{"compound": "RuO2 in contact with GaAs (110)", "method": "r²SCAN with HSE06 band edges", "remark": "this method failed a lab check: a barrier's change between two contacts on one III–V crystal; this method failed a lab check: a barrier's change between two nitrides or other such compounds on Si or Ge", "electron barrier [eV]": 0.933, "hole barrier [eV]": 0.293, "experimental value": "RuO2 on GaAs: Schottky barrier for electrons 0.7 eV (n-type)"}
{"compound": "tetragonal Zr3Te (110) deposited on cubic AlAs (110)", "method": "r²SCAN+rVV10 with HSE06 band edges", "remark": "this method failed a lab check: a barrier's change between two metals on one substrate", "electron barrier [eV]": 0.413, "hole barrier [eV]": 1.57}
{"compound": "Eu in contact with InAlAs2 (110)", "method": "r²SCAN with HSE06 band edges", "remark": "this method failed a lab check: a barrier's change between two contacts on one III–V crystal; this method failed a lab check: a barrier's change between two nitrides or other such compounds on Si or Ge", "electron barrier [eV]": 0.518, "hole barrier [eV]": 0.842}
{"compound": "Pt (111)/YF3 (111) stack", "method": "r²SCAN+rVV10 with HSE06 band edges", "electron barrier [eV]": 5.26}
{"compound": "rhombohedral PdCoO2 (0001) deposited on ferroelectric orthorhombic HfO2 (210)", "method": "r²SCAN+rVV10 with HSE06 band edges", "remark": "this method failed a lab check: a barrier's change between two metals on one substrate", "electron barrier [eV]": 2.48, "hole barrier [eV]": 3.57}
{"compound": "P63/mmc Mg(10-10) on I41/amd GdVO4(110)", "method": "r²SCAN+rVV10 with HSE06 band edges", "remark": "this method failed a lab check: a barrier's change between two metals on one substrate; 4f levels left out", "electron barrier [eV]": 0.358, "hole barrier [eV]": 4.10}
{"compound": "Pm-3m Ti3AlN(100) on I-42d CuInTe2(001)", "method": "r²SCAN+rVV10 with HSE06 band edges", "remark": "this method failed a lab check: a barrier's change between two metals on one substrate", "electron barrier [eV]": 0.516, "hole barrier [eV]": 0.315}
{"compound": "CoSi2 on AlP(001)", "method": "r²SCAN with HSE06 band edges", "remark": "this method failed a lab check: a barrier's change between two contacts on one III–V crystal; this method failed a lab check: a barrier's change between two nitrides or other such compounds on Si or Ge", "electron barrier [eV]": 0.930, "hole barrier [eV]": 1.33}